| crystal | system | method | remark | electric quadrupole coupling constant C_Q of the ²H nucleus [MHz] | electric field gradient asymmetry parameter |
|---|---|---|---|---|---|
| amorphous InGaZnO_x (In/Ga/Zn molar ratio 1/4/1) | H atom (of a hydroxyl; nearest O at 0.987 and 1.62 Å; its O has Ga at 1.94 Å (which has 5 O), In at 2.09 Å (5 O)) at interstitial H (charge +1; as a hydroxyl; nearest metals Ga at 2.4 Å, Ga at 2.6 Å, In at 2.6 Å, Ga at 2.8 Å and Ga at 2.9 Å) | HSE06 on r²SCAN geometries | such values missed their lab check, which had only other elements; a learned potential made the glass; includes a lasting rearrangement of the glass | 0.217 | 0.12 |
| amorphous InGaZnO4 of low density (5.24 g/cm³) | H atom (of a hydroxyl; nearest O at 0.975 and 2.17 Å; its O has Zn at 2.11 Å (which has 4 O), In at 2.28 Å (6 O), In at 2.37 Å (6 O)) at interstitial H (charge +1; as a hydroxyl; nearest metals Zn at 2.5 Å, Zn at 2.5 Å, In at 2.8 Å, In at 2.8 Å and Ga at 2.9 Å) | HSE06 on r²SCAN geometries | such values missed their lab check, which had only other elements; a learned potential made the glass; includes a lasting rearrangement of the glass | 0.273 | 0.02 |
| amorphous Ga-Zn oxide (Ga:Zn = 1:2) | H atom (neighbours Zn at 1.60 Å (which has 3 O), Zn at 1.64 Å (2 O); nearest O at 2.41 and 2.91 Å) at interstitial H (charge -1; as H on metal; nearest metals Zn at 1.6 Å, Zn at 1.6 Å, Zn at 2.6 Å, Zn at 2.8 Å and Zn at 3.5 Å) | r2SCAN meta-GGA | such values missed their lab check, which had only other elements; a learned potential made the glass; usually not the lowest form at this charge; includes a lasting rearrangement of the glass | 0.057 | 0.88 |
| amorphous InGaZnO_x (In/Ga/Zn molar ratio 4/1/1) | H atom (neighbours In at 1.89 Å (which has 5 O), Zn at 2.01 Å (4 O), In at 2.04 Å (5 O); nearest O at 2.52 and 2.55 Å) at interstitial H (charge -1; as H on metal; nearest metals In at 1.9 Å, Zn at 2.0 Å, In at 2.0 Å, Ga at 3.2 Å and In at 3.5 Å) | HSE06 on r²SCAN geometries | such values missed their lab check, which had only other elements; a learned potential made the glass; usually not the lowest form at this charge | 0.028 | 0.87 |
| indium gallium oxide (amorphous, 3 In per 1 Ga) | H atom (of a hydroxyl; nearest O at 0.992 and 1.80 Å; its O has In at 2.19 Å (which has 6 O), In at 2.29 Å (6 O), In at 2.33 Å (6 O)) at interstitial H (charge +1; as a hydroxyl; nearest metals In at 2.7 Å, In at 2.8 Å, In at 2.8 Å, In at 3.0 Å and In at 3.0 Å) | r2SCAN meta-GGA | such values missed their lab check, which had only other elements; a learned potential made the glass; includes a lasting rearrangement of the glass | 0.213 | 0.01 |
| amorphous In-Ga-Zn oxide (In:Ga:Zn = 2:2:1) | H atom (neighbours In at 1.89 Å (which has 5 O), In at 2.04 Å (5 O), In at 2.22 Å (5 O); nearest O at 2.53 and 2.60 Å) at interstitial H (charge -1; as H on metal; nearest metals In at 1.9 Å, In at 2.0 Å, In at 2.2 Å, Zn at 2.9 Å and Ga at 3.2 Å) | HSE06 on r²SCAN geometries | such values missed their lab check, which had only other elements; a learned potential made the glass; usually not the lowest form at this charge | 0.032 | 0.76 |
| indium gallium oxide (amorphous, 1 In per 1 Ga) | H atom (of a hydroxyl; nearest O at 0.981 and 1.78 Å; its O has In at 2.07 Å (which has 4 O), In at 2.18 Å (5 O)) at interstitial H (charge +1; as a hydroxyl; nearest metals In at 2.6 Å, In at 2.7 Å, Ga at 2.8 Å, In at 2.8 Å and Ga at 2.9 Å) | LAK on r²SCAN geometries | such values missed their lab check, which had only other elements; a learned potential made the glass | 0.239 | 0.07 |
| amorphous In-Ga-Zn oxide (In:Ga:Zn = 3:1:2) | H atom (of a hydroxyl; nearest O at 0.992 and 1.72 Å; its O has Ga at 1.92 Å (which has 5 O), Zn at 2.07 Å (4 O), In at 2.52 Å (5 O)) at interstitial H (charge +1; as a hydroxyl; nearest metals Zn at 2.3 Å, Ga at 2.4 Å, Zn at 2.7 Å, In at 2.8 Å and Ga at 2.9 Å) | HSE06 on r²SCAN geometries | such values missed their lab check, which had only other elements; a learned potential made the glass | 0.218 | 0.05 |
| amorphous In-Zn oxide (In:Zn = 1:1) | H atom (neighbours In at 1.90 Å (which has 5 O), In at 2.04 Å (4 O), In at 2.27 Å (5 O); nearest O at 2.54 and 2.72 Å) at an O vacancy holding two H (charge 0; as two H on metals; the missing O was bonded to 4 In; nearest metals In at 2.1 Å, In at 2.1 Å, In at 2.3 Å, In at 2.5 Å and In at 3.5 Å) | HSE06 on r²SCAN geometries | such values missed their lab check, which had only other elements; a learned potential made the glass; includes a lasting rearrangement of the glass | 0.049 | 0.49 |
| amorphous InGaZnO_x (In/Ga/Zn molar ratio 4/2/3) | H atom (of a hydroxyl; nearest O at 0.983 and 1.88 Å; its O has In at 2.14 Å (which has 6 O), In at 2.20 Å (6 O)) at interstitial H (charge -1; as a hydroxyl; nearest metals Zn at 2.5 Å, In at 2.5 Å, In at 2.5 Å, In at 2.7 Å and Zn at 2.9 Å) | LAK on r²SCAN geometries | such values missed their lab check, which had only other elements; a learned potential made the glass; it may ionize in a larger cell; metals trap two of the electrons, and in HSE06 such forms are almost never as stable as charge +1 | 0.235 | 0.07 |
| amorphous InGaZnO_x (In/Ga/Zn molar ratio 3/1/1) | H atom (of a hydroxyl; nearest O at 0.983 and 1.73 Å; its O has In at 2.07 Å (which has 5 O), In at 2.26 Å (7 O)) at interstitial H (charge -1; as a hydroxyl; nearest metals In at 2.4 Å, In at 2.5 Å, In at 2.9 Å, Ga at 2.9 Å and Ga at 3.3 Å) | LAK on r²SCAN geometries | such values missed their lab check, which had only other elements; a learned potential made the glass; metals trap two of the electrons, and in HSE06 such forms are almost never as stable as charge +1 | 0.238 | 0.11 |
| amorphous InGaZnO_x (In/Ga/Zn molar ratio 1/1/2) | H atom (of a hydroxyl; nearest O at 0.967 and 2.61 Å; its O has Zn at 2.14 Å (which has 5 O), In at 2.18 Å (6 O), In at 2.37 Å (6 O)) at interstitial H (charge +1; as a hydroxyl; nearest metals Zn at 2.5 Å, Zn at 2.6 Å, In at 2.7 Å, In at 2.8 Å and Ga at 2.9 Å) | HSE06 on r²SCAN geometries | such values missed their lab check, which had only other elements; a learned potential made the glass; includes a lasting rearrangement of the glass | 0.303 | 0.03 |
| amorphous InGaZnO_x (In/Ga/Zn molar ratio 1/3/2) | H atom (neighbours In at 1.86 Å (which has 3 O), In at 1.98 Å (5 O); nearest O at 2.50 and 2.59 Å) at an O vacancy holding one H (charge -1; as H on metal; the missing O was bonded to 2 In, 1 Ga and 1 Zn; nearest metals In at 2.0 Å, In at 2.2 Å, Ga at 2.2 Å, Zn at 2.3 Å and Ga at 3.5 Å) | r2SCAN meta-GGA | such values missed their lab check, which had only other elements; a learned potential made the glass; metals trap two of the electrons, and in HSE06 such forms are almost never as stable as charge +1 | 0.059 | 0.32 |
| indium gallium oxide (amorphous, 2 In per 1 Ga) | H atom (neighbours In at 1.77 Å (which has 4 O), In at 1.97 Å (5 O); nearest O at 2.50 and 2.76 Å) at an O vacancy holding one H (charge +1; as H on metal; the missing O was bonded to 2 In and 1 Ga; nearest metals In at 1.9 Å, In at 2.1 Å, Ga at 2.6 Å, Ga at 3.1 Å and Ga at 3.3 Å) | r2SCAN meta-GGA | such values missed their lab check, which had only other elements; a learned potential made the glass | 0.067 | 0.32 |
| amorphous In-Ga-Zn oxide (In:Ga:Zn = 2:1:2) | H atom (neighbours In at 1.92 Å (which has 5 O), In at 2.01 Å (5 O); nearest O at 2.63 and 2.76 Å) at an O vacancy holding two H (charge +2; as one H on metal and a hydroxyl; the missing O was bonded to 2 In and 2 Zn; nearest metals In at 2.2 Å, In at 2.6 Å, Zn at 2.7 Å, Zn at 3.0 Å and In at 3.8 Å) | HSE06 on r²SCAN geometries | such values missed their lab check, which had only other elements; a learned potential made the glass; the structure isn't a minimum in HSE06; the sign means little, as η is near 1 | 0.031 | 0.97 |
| amorphous InGaZnO_x (In/Ga/Zn molar ratio 2/1/3) | H atom (neighbours Zn at 1.62 Å (which has 3 O), In at 2.05 Å (4 O); nearest O at 2.63 and 2.83 Å) at an O vacancy holding one H (charge -1; as H on metal; the missing O was bonded to 2 In, 1 Ga and 1 Zn; nearest metals In at 2.1 Å, Zn at 2.1 Å, Ga at 2.1 Å, In at 2.2 Å and Zn at 3.3 Å) | LAK on r²SCAN geometries | such values missed their lab check, which had only other elements; a learned potential made the glass; metals trap two of the electrons, and in HSE06 such forms are almost never as stable as charge +1; includes a lasting rearrangement of the glass | 0.068 | 0.24 |
| indium zinc oxide (amorphous, 1 In per 3 Zn) | H atom (of a hydroxyl; nearest O at 0.970 and 2.19 Å; its O has Zn at 2.04 Å (which has 5 O), Zn at 2.10 Å (4 O), In at 2.32 Å (6 O)) at interstitial H (charge +1; as a hydroxyl; nearest metals Zn at 2.4 Å, Zn at 2.4 Å, Zn at 2.4 Å, In at 2.5 Å and In at 2.7 Å) | HSE06 on r²SCAN geometries | such values missed their lab check, which had only other elements; a learned potential made the glass | 0.285 | 0.04 |
| amorphous In-Ga-Zn oxide (In:Ga:Zn = 5:1:3) | H atom (neighbours In at 1.82 Å (which has 5 O), Zn at 1.99 Å (4 O); nearest O at 2.64 and 2.67 Å) at an O vacancy holding two H (charge 0; as two H on metals; the missing O was bonded to 2 In and 1 Zn; nearest metals In at 2.1 Å, In at 2.1 Å, Zn at 2.2 Å, In at 3.2 Å and Zn at 3.2 Å) | LAK on r²SCAN geometries | such values missed their lab check, which had only other elements; a learned potential made the glass | 0.054 | 0.19 |
| amorphous In-Ga-Zn oxide (In:Ga:Zn = 2:1:1) | H atom (neighbours In at 1.80 Å (which has 4 O); nearest O at 2.62 and 2.65 Å) at interstitial H (charge -1; as H on metal; nearest metals In at 1.8 Å, Ga at 2.4 Å, In at 2.6 Å, In at 3.2 Å and Zn at 3.4 Å) | LAK on r²SCAN geometries | such values missed their lab check, which had only other elements; a learned potential made the glass; usually not the lowest form at this charge; includes a lasting rearrangement of the glass | 0.054 | 0.10 |
| amorphous InGaZnO_x (In/Ga/Zn molar ratio 2/3/1) | H atom (of a hydroxyl; nearest O at 0.985 and 1.66 Å; its O has Zn at 2.02 Å (which has 5 O), In at 2.29 Å (5 O), In at 2.34 Å (4 O)) at interstitial H (charge -1; as a hydroxyl; nearest metals Zn at 2.4 Å, In at 2.5 Å, In at 2.5 Å, In at 2.6 Å and In at 2.9 Å) | r2SCAN meta-GGA | such values missed their lab check, which had only other elements; a learned potential made the glass; metals trap two of the electrons, and in HSE06 such forms are almost never as stable as charge +1; includes a lasting rearrangement of the glass | 0.221 | 0.01 |
| amorphous In2O3 | H atom (of a hydroxyl; nearest O at 0.972 and 2.46 Å; its O has In at 2.24 Å (which has 5 O), In at 2.31 Å (6 O), In at 2.44 Å (5 O)) at interstitial H (charge -1; as a hydroxyl; nearest metals In at 2.6 Å, In at 2.7 Å, In at 2.7 Å, In at 3.2 Å and In at 3.2 Å) | HSE06 on r²SCAN geometries | such values missed their lab check, which had only other elements; a learned potential made the glass; it may ionize in a larger cell; metals trap two of the electrons, and in HSE06 such forms are almost never as stable as charge +1; includes a lasting rearrangement of the glass | 0.285 | 0.03 |